At the rev-vdW-DF2 level, the reaction RhCp(CO)2* → Rh(cyclo[CCHCHCHCH])(CO)2* + H* on Rh(100) (remark: this method missed its lab check; an adsorbate's ring lies on the surface, and has nearly left its metal) shows an activation energy from the adsorbed reactant of 0.50 eV.
According to PBEsol ΔSCF on r2SCAN+rVV10 geometries, a Zr atom (in Cl3Zr; bonded to 3 Cl, and to 2 O of the surface) of the adsorbed product of the step O-H* + ZrCl4 → O-ZrCl3* + HCl on amorphous HfO2 surface at a coverage of 6.7 OH per nm² (adsorbate coverage of 0.84 per nm²) (remark: not checked against measurements; one small patch, and a learned potential made the glass; the product may have lower forms; less sure for a transition metal in a compound) has a Zr 3d5/2 CLS relative to Zr coordinated to 4 Cl in an isolated ZrCl4 molecule of -2.91 eV.
According to binary-encounter-Bethe (BEB) theory on G0W0 levels//ωB97X-D3(BJ), gaseous PbCl3 (name: lead trichloride) (remark: not checked against measurements; too low, as an outer core shell is left out) has a kiz (Maxwellian, Te = 2 eV) of 3.1e-16 m³/s, a kiz (Maxwellian, Te = 3 eV) of 3e-15 m³/s, a kiz (Maxwellian, Te = 5 eV) of 2.1e-14 m³/s and a kiz (Maxwellian, Te = 10 eV) of 1.1e-13 m³/s.
According to RPBE, chromium at the Σ5 (210)[001] symmetric tilt grain boundary in bcc molybdenum (one solute per 0.89 nm² of boundary area) (remark: only its sign in r2SCAN was checked against measurements; the fracture surfaces are metastable) has a change in ideal work of separation per segregant atom, Rice-Wang thermodynamic model, segregant at its most favourable site on either fracture surface (negative if embrittling) of -0.06 eV.
According to PBEsol, a 3-atom Rh cluster on bare monoclinic WO3(001) (lowest form found, unreacted with the surface) (remark: the same calculation in r2SCAN+rVV10 missed its lab check; the flat form isn't level) has a cluster binding energy per atom vs. separated adatoms on the surface (positive = bound) of 0.34 eV, an energy per metal atom referenced to the bulk phase of the metal of 2.42 eV and an Eb/n relative to isolated gas-phase atoms (positive = bound) of 4.26 eV.
According to DD-RSH-CAM, a substitutional iridium impurity at the cerium site in ceria (CeO2) [No. 225] (remark: spin-orbit coupling matters here, and is left out; less sure for a partly filled d or f shell; r2SCAN misplaces the host's 4f levels) has a transition level (4+/2+) above Ev of 1.74 eV, a transition level (4+/2+) below Ec of 3.39 eV, a transition level (2+/0) above Ev of 2.37 eV, a transition level (2+/0) below Ec of 2.77 eV, an acceptor ionization energy (0/1−) of 2.40 eV and an acceptor level (0/1−) below Ec of 2.73 eV.
According to r2SCAN+rVV10, polar orthorhombic (Pca21) Hf0.5Zr0.5O2 with Y on 9.38% of the cation sites and V on 9.38% of the cation sites (stress-free, one quasi-random Hf13Zr13Y3V3O64 cell, single domain, axis 1 the long one and 3 along the polarization as counted from fluorite) (remark: not checked against measurements; the polar phase is strongly distorted) has an elastic stiffness coefficient c11 (Voigt notation) of 243 GPa, an elastic stiffness coefficient c22 (Voigt notation) of 338 GPa, an elastic stiffness coefficient c33 (Voigt notation) of 364 GPa, an elastic stiffness coefficient c23 (Voigt notation) of 128 GPa, an elastic stiffness coefficient c13 (Voigt notation) of 79 GPa and an elastic stiffness coefficient c12 (Voigt notation) of 91 GPa.
According to r2SCAN, an O atom (bonded to 4 Ga; to 3 Ga without the defect; 3.49 Å from the defect) at an O vacancy with one H 2.9 Å away (charge -1; as H on metal; the missing O was bonded to 3 Ga; the metals nearest to the vacant site are Ga at 1.3 Å, Ga at 1.6 Å, Ga at 2.6 Å, Ga at 3.5 Å and Ga at 3.5 Å) in amorphous form of Ga2O3 (remark: not checked against measurements; a learned potential made the glass; metals trap two of the electrons; without the cell's charged background, about 0.2 eV higher per unit of positive charge; with the core hole its sign may differ) has a ΔEB(O 1s, initial state) with respect to the pristine-film O average of -0.23 eV and an initial-state chemical shift of the O 1s XPS binding energy from the same atom's defect-free value of -0.48 eV.
At the HSE06 level, the aluminum-silicon pair (Al_Zr–Si_Hf) in ordered Hf0.5Zr0.5O2 [No. 7] (polar orthorhombic phase, Hf and Zr in alternate (001) planes, charge 0, spin 1/2, about C1 symmetry, nucleus: Hf with 7 O at 2.00 to 2.74 Å, 2.74 Å from the atom with the most spin) (remark: a lower, rearranged state exists) shows a Voronoi spin population of the atom of -0.002 electrons and a d contribution to the site's PAW-sphere spin magnetisation of -0.002 electrons.
At the binary-encounter-Bethe (BEB) theory on G0W0 levels//ωB97X-D3(BJ) level, gaseous AlPhCl2 (name: dichloro(phenyl)aluminium) (remark: not checked against measurements) shows a total ionisation cross section σ_ion for 70 eV electrons of 23.2 Å², a total ionisation cross section σ_ion for 100 eV electrons of 22.2 Å², a total ionisation cross section σ_ion for 200 eV electrons of 17.2 Å², a total ionisation cross section σ_ion for 500 eV electrons of 9.88 Å² and a total ionisation cross section σ_ion for 1000 eV electrons of 5.94 Å².
According to HSE06, B on N's site next to Mg on B's site in h-BN [P63/mmc] (at the measured lattice, charge 0, spin 1/2, about C1 symmetry) has a summed spin population Σρ(B) of 0.71 electrons, a summed spin population Σρ(Mg) of 0.07 electrons and a summed spin population Σρ(N) of 0.21 electrons.
According to r2SCAN ΔSCF, an O atom (bonded to 1 Si at 1.61 Å and 1 Ru at 2.04 Å with an angle of 146°; 2.1 Å from the defect's centre; 2.0 Å into the amorphous SiO2 from the electrode's outer plane) at an O vacancy (3.8 Å into the amorphous SiO2 from the electrode's outer plane) in a stack of amorphous SiO2 layer between (0001)-oriented ruthenium electrodes with an additional 1.1 oxygen atoms per square nanometre (remark: atoms' shifts narrowly missed their lab check; one small model of the interface) has a defect-induced shift in the O 1s binding energy of the same atom of -0.70 eV.
According to PBE0-D3(BJ)//ωB97X-D3(BJ), the gas-phase ligand exchange SiH(N(CH3)2)3 + BH3 → SiH2(N(CH3)2)2 + BH2N(CH3)2 (remark: not checked against measurements) has a 298 K activation enthalpy for the singlet channel measured from the separated-reactant asymptote of -56.3 kJ mol⁻¹.
According to rev-vdW-DF2, atomic N adsorbed on Ru(0001) precovered with 1.3 dmpd per nm² (1.59 nm² cell, dmpd: 2,4-dimethylpentadienyl) (remark: this method missed its lab check on clean surfaces; the clean surface's cell may differ in width) has an adsorption energy penalty vs. the clean surface (positive = weaker binding) of -0.03 eV.
At the LDA on PBEsol geometries level, randomly distributed substitutional Ni on Cu sites in Cu [No. 225] (25.0 for every 100 atomic sites of the perfect crystal) shows a density of states at the Fermi level of 0.48 states/(eV atom).
According to rev-vdW-DF2, atomic carbon occupying a subsurface interstice of silicon/titanium-terminated TiSi(210) (axes b < c < a, 1.0 C atoms/nm², most stable site up to 2.15 Å deep) (remark: a host atom moved far off its site) has a largest host-lattice atomic displacement u_max of 1.24 Å and a strain energy in the host matrix of 1.57 eV.
According to LC-ωPBE-D3(BJ)/SMD//B3LYP-D4, the aqueous cleavage of the Sc-N bond of Sc(OH)2(H2O)-NHSc(OH)2(H2O) (a cluster model of ScN) by HF (3 further explicit waters, etchant at 1 mol/L, a path on which the metal first binds the new group) (remark: this method missed its lab check; includes the metal's uptake of water; the metal may hold too few waters; forms with a further bridge, which can be much lower, were left out) has a free energy of the Sc–F bond-forming transition state TS1 relative to the isolated reactants at 25 °C of -54.2 kJ mol⁻¹, a ΔG‡ of the second TS (Sc–N scission with H transfer, 25 °C) measured from the separated reactants of -58.2 kJ mol⁻¹ and a Gibbs free energy of the product complex relative to the separated reactants at 25 °C of -172.2 kJ mol⁻¹.
At the HSE06 band edges on the r2SCAN+rVV10 line-up level, the Ir(111)/Pca2_1-Hf0.5Zr0.5O2(111)/Ir(111) junction in short circuit (6 cation planes thick, ordered alloy, fcc Ir strained to fit the film, abrupt single-domain model, polarization counted from cubic fluorite, with 1 O added for each outermost cation at its top interface, polarized away from the top interface) (remark: this method missed its lab check) shows an EC − EF at the interface that the polarisation points away from of 3.72 eV, an electron SBH at the interface on the head side of the polarization vector of 2.77 eV, a p-type Schottky barrier with polarisation pointing away from the interface of 1.95 eV and a hole Schottky barrier height with polarization pointing toward the interface of 2.90 eV.
At the ωB97M-V/SMD//B3LYP-D4 level, the third transition state in the aqueous oxidation of the Ge-Si bond of Ge(SiH3)(OH)2-SiH3 (a cluster model of SiGe) by HO2⁻ (2 further explicit waters, etchant at 1 mol/L, multistep oxidation; at this point: Ge-O forms and O-O breaks) shows a Wiberg bond index (WBI) for the Ge-Si bond to the departing group of 0.37, an IAO atomic charge at the Ge centre of 0.60 e, a leaving Si atom charge (IAO) of 0.84 e and a Wiberg bond order of the Ge–O bond being formed of 0.15.
At the r2SCAN ΔSCF on r2SCAN+rVV10 geometries level, a C atom (in a molecule with no bond to the surface; bonded to 3 H and N; one of 8 alike) of intact adsorbed Ti(NMe2)4 on (0001) surface of β-Si3N4 with NH2 and NH coverages of 6.0 and 6.0 nm⁻² (adsorbate coverage of 0.67 per nm²) (remark: its lab check passed, but had no case like this) shows an EB(C 1s) (adsorbate-free surface E_vac = 0, calibrated to one experimental line) of 289.91 eV.
At the HSE06 level, the fluorine-manganese pair (F_N–Mn_Ga) in hexagonal GaN (charge +1, spin 5/2, about Cs symmetry, nucleus: Ga with 4 N at 1.91 to 1.97 Å, 3.2 Å from the atom with the most spin, mean of 2 alike) (remark: the isotropic part lacks core polarization) shows a gallium-69 contact hyperfine constant of 10.5 MHz and an axial hyperfine coupling constant b of ⁶⁹Ga (with A∥ = a + 2b) of 0.76 MHz.
At the HISS level, N on Si's site next to interstitial C in diamond cubic Si [Fd-3m] (net spin 1 μB at charge 0 and 0 μB at charge -1) (remark: such values missed their lab check) shows a 0 K emission peak width (FWHM) for capture of a VBM hole by the -1 charge state of 0.20 eV.
According to r2SCAN, NiGe [No. 62] (isotypic with MnP, axes chosen so that b < a < c) has a Bader charge of Ge on the site beside 6 Ni of 0.18 e and a net Bader charge of Ni on the site with 6 Ge and 4 Ni nearest neighbors of -0.18 e.
According to HSE06 on r2SCAN geometries, an O atom (bonded to 1 In, 1 Ga and 1 Zn; 2.98 Å from the defect) at an O vacancy with one H 3.6 Å away (charge -1; as H on metal; the missing O was bonded to 2 In and 1 Zn; the metals nearest to the vacant site are Zn at 1.4 Å, Ga at 1.5 Å, In at 2.4 Å, Zn at 2.9 Å and Zn at 3.5 Å) in a-InGaZnO4 model prepared by cooling at 3 K/ps (remark: such values missed their lab check; a learned potential made the glass; metals trap two of the electrons, and in HSE06 such forms are almost never as stable as charge +1) has a ¹⁷O C_Q of 4.29 MHz.